crystal & system & method & result \\
\hline
gaseous GeH(vinyl) & name: hydrido(vinyl)germanium & ωB97X-D3(BJ) & center-to-ligand Ge-H separation 1.592 Å; center-to-ligand Ge-C separation 1.960 Å; C–Ge–H angle 96 degrees \\
second transition state in the aqueous oxidation of the Ge-H bond of Ge(SiH3)F2-H (a cluster model of SiGe) by HO2⁻ & 3 further explicit waters, etchant at 1 mol/L, multistep oxidation; at this point: H-O forms, Ge-H breaks and O-O breaks & B3LYP-D4/C-PCM & Ge-H bond distance (bond to the leaving group) 1.673 Å; imaginary frequency magnitude 858 1/cm \\
gaseous GeH(OMe)2⁺ & singlet, cation of: hydridodimethoxogermanium & ωB97X-D3(BJ) & center-to-ligand Ge-H separation 1.512 Å; center-to-ligand Ge-O separation 1.684 Å; θ_min(H–Ge–O) 119 degrees; max. bond angle H-Ge-O 125 degrees; θ(O–Ge–O) 116 degrees \\
gaseous GeH3(OMe)⁺ & doublet, cation of: methoxygermane & ωB97X-D3(BJ) & center-to-ligand Ge-H separation 1.518 Å; d(Ge–O) 1.953 Å; smallest H–Ge–H valence angle 117 degrees; maximum H-Ge-H angle 118 degrees; θ_min(H–Ge–O) 98 degrees; max. bond angle H-Ge-O 102 degrees \\
the second intermediate in the aqueous cleavage of the Ge-H bond of GeF3-H by HF2⁻ & 3 further explicit waters, etchant at 1 mol/L, associative path; at this point: adduct & B3LYP-D4/C-PCM & Ge-H bond distance (bond to the leaving group) 1.540 Å \\
first intermediate in the aqueous oxidation of the Ge-H bond of GeF3-H by HO2⁻ & 3 further explicit waters, etchant at 1 mol/L, multistep oxidation; at this point: adduct & B3LYP-D4/C-PCM & Ge-H bond distance (bond to the leaving group) 1.519 Å; length of the new Ge-O bond 2.018 Å; new bond–leaving group bond angle 88 degrees \\
second transition state in the aqueous oxidation of the Ge-H bond of Ge(SiH3)2F-H (a cluster model of SiGe) by peracetic acid & 3 further explicit waters, etchant at 1 mol/L, multistep oxidation; at this point: Ge-O forms, H-O forms, Ge-H breaks and O-O breaks & B3LYP-D4/C-PCM & Ge-H bond distance (bond to the leaving group) 1.633 Å; imaginary frequency magnitude 774 1/cm; forming Ge–O bond distance 3.007 Å; angle between the forming bond and the leaving-group bond 6 degrees \\
GeH₄ + Si₂H₆ → GeH₃SiH₃ + SiH₄ (silylation, gas phase) & - & ωB97X-D3(BJ) & length of the reacting Ge–H bond in the first reactant 1.53 Å; Ge–H Mayer bond order in the first reactant (reacting bond) 0.96; Ge Hirshfeld charge (first reactant) 0.24 e; length of the Si-Si bond of the second reactant that undergoes reaction 2.33 Å; Mayer bond order (MBO) of the second reactant's reacting Si–Si bond 0.95; Si Hirshfeld charge (reaction site, second reactant) 0.2 e \\